Task: estimate the HSE06 hybrid DFT result for a neutral Li interstitial in ZrTiGe4O12 [C2] (36-atom cell, from the pure elements) (remark: doubtful: it includes the strain energy of another functional's geometry).
Answer: formation energy E_f -1.92 eV

Q: What does r2SCAN meta-GGA give for a neutral Ni-on-Cu antisite (NiCu) (site 2 of 4) in Cu₉NiPt₂ [Cmmm] (relative to the pure elements, supercell of 24 atoms)?
A: The formation energy E_f is 0.34 eV.

Task: estimate the HSE06 hybrid DFT result for a neutral Ru-site vacancy (VRu) in RhRuTe₄ [P2₁/c] (relative to the pure elements, supercell of 24 atoms) (remark: doubtful: it includes the strain energy of another functional's geometry).
Answer: formation energy E_f 1.14 eV

Q: What does PET-OMat-S+D3(BJ) (machine-learned potential) give for a neutral P-on-Nb antisite (site 3 of 3) in Ta2Nb4As3P3 [C2] (36-atom cell, from the pure elements)?
A: The formation energy E_f is 3.35 eV.

Task: estimate the GGA-PBEsol result for a neutral Si-site vacancy (VSi) in ordered Ge₀.₇₅Si₀.₂₅ [I4̄2d] (64-atom supercell, Ge-rich conditions) (remark: doubtful).
Answer: formation energy E_f 2.19 eV

Task: estimate the HSE06 hybrid DFT result for a neutral S-on-Se antisite (SSe) in Ge₄S₂SeTe [R3m] (relative to the pure elements, supercell of 32 atoms) (remark: doubtful: it includes the strain energy of another functional's geometry).
Answer: formation energy E_f 0.08 eV

Task: estimate the r2SCAN meta-GGA result for a neutral F-site vacancy (VF) in ordered In₀.₅Ga₀.₅F₃ [P3̄1c] (relative to the pure elements, supercell of 48 atoms).
Answer: formation energy E_f 5.66 eV

Task: estimate the DFT-LDA result for a neutral Se-on-Te antisite (SeTe) (site 3 of 7) in Sn₄Ge₄SeTe₇ [P1] (relative to the pure elements, supercell of 32 atoms) (remark: doubtful: it includes the strain energy of another functional's geometry).
Answer: formation energy E_f -0.07 eV

Task: estimate the r2SCAN meta-GGA result for a neutral Se vacancy in La3SeO3 [R-3] (28-atom cell, from the pure elements).
Answer: formation energy E_f 5.01 eV

Task: estimate the r2SCAN meta-GGA result for a neutral Cs self-interstitial (Csᵢ) in BiMnCsCl₆ [P312] (relative to the pure elements, supercell of 27 atoms) (remark: doubtful: it includes the strain energy of another functional's geometry).
Answer: formation energy E_f -0.92 eV

Task: estimate the SevenNet-l3i5 (machine-learned potential) result for neutral interstitial Xe (Xeᵢ) in Zn₂PdF₆ [P3̄1m] (relative to the pure elements, supercell of 27 atoms).
Answer: formation energy E_f 4.21 eV

Task: estimate the PET-OMat-S (machine-learned potential) result for a neutral N-site vacancy (VN) (next to 6 W) in CrW₄NbN₆ [P6̄m2] (relative to the pure elements, supercell of 48 atoms) (remark: not the ground state).
Answer: formation energy E_f 0.44 eV

Task: estimate the GGA-PBEsol result for a neutral Sb-on-Ta antisite (SbTa) in TaTi₂Sb [P4₂/mmc] (relative to the pure elements, supercell of 32 atoms).
Answer: formation energy E_f 0.20 eV

Q: What does r2SCAN meta-GGA give for a neutral In interstitial in CoNi2InSb [P-6m2] (30-atom cell, from the pure elements)?
A: The formation energy E_f is 0.15 eV.

Q: What does r2SCAN+SOC give for a neutral Pb-site vacancy (VPb) (site 2 of 4) in Pb₇S₅Se₂ [P1̄] (relative to the pure elements, supercell of 28 atoms) (remark: doubtful: it includes the strain energy of another functional's geometry)?
A: The formation energy E_f is 2.06 eV.

Q: What does AM05 give for a neutral S vacancy (next to 3 Cr) in TaCr3S8 [R-3m] (24-atom cell, from the pure elements) (remark: doubtful: it includes the strain energy of another functional's geometry)?
A: The formation energy E_f is 1.10 eV.

Task: estimate the vdW-DF3-opt2 result for a neutral Sb-site vacancy (VSb) (4-fold site) in PdCuLaSb₂ [P4/nmm] (relative to the pure elements, supercell of 40 atoms) (remark: doubtful: it includes the strain energy of another functional's geometry).
Answer: formation energy E_f 0.75 eV

Q: What does r2SCAN+SOC give for a neutral Au-on-In antisite (AuIn) in In₂CuAu₈ [Immm] (relative to the pure elements, supercell of 33 atoms) (remark: doubtful: it includes the strain energy of another functional's geometry)?
A: The formation energy E_f is 0.62 eV.

Q: What does HSE06 hybrid DFT give for a neutral Ru-on-Rh antisite (next to 2 Pt, 4 Rh and 6 Ru) in Ru5Rh4Pt [Pm] (40-atom cell, from the pure elements) (remark: doubtful: it includes the strain energy of another functional's geometry)?
A: The formation energy E_f is -0.13 eV.

Q: What does HSE06 hybrid DFT give for a neutral La self-interstitial (Laᵢ) in Rh₄La₂MgSi₃ [P4̄m2] (relative to the pure elements, supercell of 30 atoms) (remark: doubtful: it includes the strain energy of another functional's geometry)?
A: The formation energy E_f is 3.37 eV.

Task: estimate the rev-vdW-DF2 result for a neutral Te-on-Sb antisite (TeSb) (site 3 of 3) in Sb₃AsTe₃ [C2/m] (relative to the pure elements, supercell of 42 atoms) (remark: doubtful: it includes the strain energy of another functional's geometry).
Answer: formation energy E_f 0.93 eV

Task: estimate the r2SCAN meta-GGA result for a neutral Si-on-C antisite (SiC) in AuNb₄SiC₂ [P6̄m2] (relative to the pure elements, supercell of 32 atoms).
Answer: formation energy E_f 3.08 eV

Q: What does r2SCAN+D3(BJ) give for a neutral La self-interstitial (Laᵢ) in La₂Mg₂Sb₂N [I4/mmm] (relative to the pure elements, supercell of 35 atoms) (remark: doubtful: it includes the strain energy of another functional's geometry)?
A: The formation energy E_f is 2.98 eV.

Task: estimate the GGA-PBEsol result for a neutral Cs-site vacancy (VCs) in CsBC₄N₄ [I4₁/a] (relative to the pure elements, supercell of 40 atoms).
Answer: formation energy E_f 7.23 eV

Task: estimate the SevenNet-0 (machine-learned potential) result for a neutral O-site vacancy (VO) (site 1 of 4) in Ir₂La₅O₁₂ [C2/m] (relative to the pure elements, supercell of 38 atoms).
Answer: formation energy E_f 2.60 eV

Task: estimate the PET-OMat-S (machine-learned potential) result for a neutral Al-site vacancy (VAl) (site 1 of 5) in Al₅GaN₄P₂ [P3m1] (relative to the pure elements, supercell of 36 atoms).
Answer: formation energy E_f 4.59 eV

Task: estimate the r2SCAN+SOC result for a neutral Nb-site vacancy (VNb) (site 2 of 3) in Mo₄Nb₃ [R3m] (28-atom supercell, Mo-rich conditions) (remark: doubtful).
Answer: formation energy E_f 3.40 eV

Task: estimate the MACE-MPA-0 (machine-learned potential) result for a neutral In-on-Zn antisite (InZn) in In₂ZnNiRh₄ [P4/mmm] (relative to the pure elements, supercell of 32 atoms).
Answer: formation energy E_f 0.10 eV

Q: What does r2SCAN meta-GGA give for a neutral C self-interstitial (Cᵢ) in MgB₂C₂ [Pnnm] (relative to the pure elements, supercell of 60 atoms)?
A: The formation energy E_f is 4.40 eV.

Task: estimate the GGA-PBEsol result for a neutral Ga-site vacancy (VGa) (site 4 of 4) in Ga₂In₂P₃As [P1] (relative to the pure elements, supercell of 32 atoms) (remark: doubtful).
Answer: formation energy E_f 3.56 eV

Q: What does HSE06 hybrid DFT give for a neutral Mo-on-W antisite (MoW) (next to 2 Mo and 6 W) in MoW₈ [I4/mmm] (27-atom supercell, W-rich conditions) (remark: doubtful: it includes the strain energy of another functional's geometry)?
A: The formation energy E_f is -0.03 eV.

Task: estimate the PET-MAD-S 1.6 (machine-learned potential) result for a neutral Sr-on-Pt antisite (SrPt) in PtCa₃Sr [Pm3̄m] (relative to the pure elements, supercell of 40 atoms).
Answer: formation energy E_f 4.64 eV